Simulation summary

HSE06 on r²SCAN+rVV10 geometries gives few-layer WSe$_2$ (N = 6, stacking order AbA BcB AbA BcB AbA BcB) (atomic planes listed from the bottom, A/B/C for anions and a/b/c for cations) (remark: not checked against measurements) a share of the conduction band minimum on layer 5 from the bottom of 20 % and a share of the conduction band minimum on layer 6 from the bottom of 6 %.

B3LYP-D4/C-PCM predicts that the first transition state in the aqueous cleavage of the Si-O bond of Si(CH(CH3)2)(OH)2-OSiH3 (a cluster model of a low-k film or a silane's monolayer) by HF with H3O⁺ (3 further explicit waters, etchant at 1 mol/L, its parts already together, associative path; at this point: Si-F forms and 2 H transfers) has a Si-O distance (bond to the leaving group) of 1.625 Å, a magnitude of the imaginary frequency of 290 cm-1, a Si-F distance (forming bond) of 2.214 Å and an angle between the forming bond and the bond to the leaving group of 83 degrees.

transition-state theory on r²SCAN+rVV10 gives one Ar atom in Si$_3$N$_4$ glass (in one cell's bottleneck window, ringed by 5 silicon and 5 nitrogen atoms, centered 2.03 Å from the nearest atom of the unperturbed matrix, closest approach 2.40 Å between argon and silicon) (remark: not checked against measurements; a learned potential made the glass; bonds of the glass change; uncertain by an order of magnitude or more; a real film may be far more permeable) a log10 of the permeability in mol/(m s Pa) (that cell's, dilute gas, 25 °C) of -129.3, a log10 of the permeability in mol/(m s Pa) (that cell's, dilute gas, 200 °C) of -86.9, a log10 of the permeability in mol/(m s Pa) (that cell's, dilute gas, 400 °C) of -65.4 and a log10 of the permeability in mol/(m s Pa) (that cell's, dilute gas, 900 °C) of -43.7.

r²SCAN predicts that an O atom (bonded to 2 In and 1 Zn at 1.94 to 2.09 Å) in low-density a-InGaZnO$_4$ model with ρ = 4.75 g·cm⁻³ (pristine structure from quench run 5) (remark: such values missed their lab check; a learned potential made the glass) has a quadrupole coupling C_Q of ¹⁷O of 4.09 MHz and a field-gradient asymmetry η of 0.78.

LAK on r²SCAN geometries predicts that an O atom (bonded to 2 In and 2 Zn; 3.54 Å from the defect) at an O vacancy (charge 0; the missing O was bonded to 2 In and 2 Zn; nearest metals Zn at 1.6 Å, Zn at 1.7 Å, In at 1.9 Å, In at 2.6 Å and Ga at 3.4 Å) in amorphous 2:1:2 indium-gallium-zinc oxide (remark: such values missed their lab check; a learned potential made the glass; the sign means little, as η is near 1) has a quadrupole coupling C_Q of ¹⁷O of 1.06 MHz.

ωB97M-V//ωB97X-D3(BJ) predicts that gaseous IrCp(CO)(OH2) (name: aqua(carbonyl)(cyclopentadienyl)iridium) has a change in the cation's energy on relaxing from the neutral's geometry of -0.28 eV and a change in the anion's energy on relaxing from the neutral's geometry (the anion is in loosely held pieces) of -1.07 eV.

B3LYP-D4/C-PCM with no outer waters predicts that aqueous [B(H3SiO4)(OH)2] (trigonal planar, singlet, ligand bound by 1 O, protonated at O ×3; ligand, in any protonation state: silicate) has a bond length from B to the ligand's O of 1.374 Å and a bond length from B to hydroxide of 1.369 Å.

ωB97X-D3(BJ) predicts that gaseous Se(NMe2)⁻ (singlet, anion of: (dimethylamido)selenium) has a Se-N distance of 1.915 Å.

RPBE on rescaled rev-vdW-DF2 geometries gives the TaSi$_2$(10-12) slab with one Ag atom substituted at the Ta site 1.2 Å below its Si-terminated surface (silver relaxes away from the ideal site) (remark: the same calculation in rev-vdW-DF2 missed its lab check on pure metals) a substitution energy (Ag taken from solid Ag, Ta returned to solid Ta) of 1.79 eV and a segregation energy (from the like site 4.2 Å deep, negative if this site is favored) of -1.91 eV.

ωB97M-V/SMD//B3LYP-D4 gives the second intermediate in the aqueous cleavage of the Si-Si bond of SiH2(OH)-Si(GeH3)3 (a cluster model of SiGe) by F⁻ (3 further explicit waters, etchant at 1 mol/L, associative path; at this point: with the bond broken and a new group on the center) a Si-Si Wiberg bond order (bond to the leaving group) of 0.04, an intrinsic atomic orbital charge on the central Si of 1.43 e, an intrinsic atomic orbital charge on the leaving Si of -0.38 e and a Si-F Wiberg bond order (new bond) of 0.60.

ωB97M-V//ωB97X-D3(BJ) gives the gas-phase dissociation C6HF5⁺ → C6HF4⁺ (SMILES Fc1[c]cc(F)c(F)c1F) + F (parent molecule: pentafluorobenzene) (remark: not checked against measurements) a dissociation energy at 0 K of 5.41 eV.

PBE0-D3(BJ) predicts that gaseous Sn(NH2)2(NMe2)2 has a shortest Sn-N distance (centre to ligand) of 2.018 Å, a longest Sn-N distance (centre to ligand) of 2.028 Å, an intrinsic atomic orbital charge on the central Sn of 1.51 e and a Bader charge on the central Sn of 2.17 e.

optB88-vdW//rev-vdW-DF2 gives the reaction RhCl(CO)2* → Rh(CO)2* + Cl* on Si-terminated MnP-type RhSi(011) (axes b < a < c) (remark: the same calculation in rev-vdW-DF2 missed its lab check; it probably has a faster way to split) an activation barrier from the adsorbed reactant of 0.09 eV and an energy of the transition state relative to the gas-phase reactant of -3.36 eV.

G0W0@r²SCAN + r²SCAN relaxation energies predicts that As on Li's site in ferroelectric LiTaO3 (R3c) (remark: the host's gap is unsure; not converged with the cell's size; not checked against measurements) has a transition level above valence band (+4/+2) of 3.09 eV.

B2GP-PLYP-D3(BJ)//ωB97X-D3(BJ) gives the gas-phase dissociative electron attachment e⁻ + TaCl4(SMe) → TaCl3(SMe)⁻ + Cl (remark: not checked against measurements) a thermochemical threshold energy at 0 K of 2.33 eV.

HSE06+rVV10 on r²SCAN+rVV10 geometries gives one Ti atom on free-standing pristine monolayer 1T-PtS2 (remark: the same calculation in r2SCAN+rVV10 missed its lab check; may not be converged) an energy relative to the free atom (at the transition state for passing through) of -3.26 eV.

r²SCAN+rVV10 predicts that a free-standing ZrO$_2$ slab (parent phase: polar orthorhombic Pca21, orientation: (111), cation layers: 5) (polar axis ∥ c, biaxial strain ε = +1.5%, 1 × (OH⁻ on the +P face, H⁺ on the −P face) added per 47 Å² surface cell) (remark: not checked against measurements) has a mean bond length of O bound to 2 cations (at the polarization's negative face) of 2.02 Å, a mean Bader charge of O bound to 2 cations (at the polarization's negative face) of -1.28 e, a mean bond length of O bound to 3 cations (at the polarization's negative face) of 2.18 Å, a mean Bader charge of O bound to 3 cations (at the polarization's negative face) of -1.34 e, a mean bond length of O bound to 4 cations (at the polarization's negative face) of 2.21 Å and a mean Bader charge of O bound to 4 cations (at the polarization's negative face) of -1.34 e.

LC-ωPBE-D3(BJ)/SMD//B3LYP-D4 gives aqueous-phase Si–O bond scission by H$_3$PO$_4$ + H$_3$O⁺ in the SiO$_2$ model cluster Si(OH)F$_2$-OSiH$_3$ (3 additional explicit water molecules, 1 M preassociated etchant, associative pathway) (remark: this method missed its lab check) a Gibbs energy of the product complex relative to the separated reactants (25 °C) of 36.5 kJ/mol.

GGA-PBEsol gives a single W adatom on TiN(111), with a full layer of O in the places of the next N, and H on one O in three (unreacted with the surface) (remark: the same calculation in r2SCAN+rVV10 missed its lab check; rests on an intact structure that is metastable against reacting with the surface; an idealized termination) a binding energy against the free atom (positive if bound) of 3.66 eV.

r²SCAN predicts that a pair made of arsenic-site oxygen and arsenic-site carbon in aluminum arsenide (AlAs) (energetically preferred configuration in each charge state) (remark: the pair may not be bound; not checked against measurements) has a lowest principal value of the elastic dipole (positive if it expands the crystal) (charge -2, Fermi level at the valence band top) of -30.6 eV, a middle principal value of the elastic dipole (positive if it expands the crystal) (charge -2, Fermi level at the valence band top) of -27.5 eV and a highest principal value of the elastic dipole (positive if it expands the crystal) (charge -2, Fermi level at the valence band top) of -14.5 eV.

RPBE on rescaled r²SCAN geometries gives an unsupported (110) film with a thickness of 0.84 nm, made of rhodium aluminide (RhAl) (Pm-3m) (4 monolayers) (remark: this method missed its lab check on elements' work functions) a work function of 4.70 eV.

ωB97M-V//r²SCAN+rVV10 predicts that the etch step (*O)3Si(OH) + HI(g) → (*O)3SiI + H2O(g) (HI replacing OH) on a-SiO$_2$ with 4.1 OH/nm² (starting geometry around one Si atom: Si-O bonds of 1.59, 1.61, 1.64 and 1.65 Å, in a cell of 1.45 nm²) (remark: not checked against measurements; one patch of a glass that a learned potential made; one site of one small amorphous model; the surface is metastable, as it has a lower form) has an adsorption energy before reaction (negative if bound) of -0.28 eV, a reaction energy (from the separated reactants to the separated products) of 0.71 eV, a reaction energy (from the separated reactants to the adsorbed products, before desorption) of 0.11 eV and a desorption energy of the gaseous product of 0.60 eV.

transition-state theory on r²SCAN+rVV10 predicts that the reaction P-O + H2O → P-OH + H-O of one molecule with one P-O bond in phosphorus-doped oxide (PSG) with 1 P per 8 Si (Si$_{32}$P$_4$O$_{74}$ cell) (for one representative 1.59 Å P–O bond, attacked P coordinated by 4 O, leaving O by 2 P, P–O–P angle 133°) (remark: not checked against measurements; the glass is a bond-switching model; may be several orders of magnitude too high; the highest of 2 saddles; the H passes by way of another atom; a higher saddle may lie on the way; no tunnelling or back reaction) has a log10 of the rate constant in s⁻¹ (once the molecule is beside the bond, 25 °C) of -21.5 and a log10 of the rate per bond in s⁻¹ (in equilibrium with the gas at 1 bar, 25 °C) of -21.6.

PBEsol ΔSCF on r²SCAN+rVV10 geometries predicts that an F atom (bonded to C; one of 6 alike) of intact adsorbed hexafluorobutadiene on bare Ir(111) (coverage 0.98 per nm²) (remark: its lab check passed, but had no case like this) has a core-level F 1s binding energy (from the Fermi level, calibrated to one measured line) of 685.29 eV.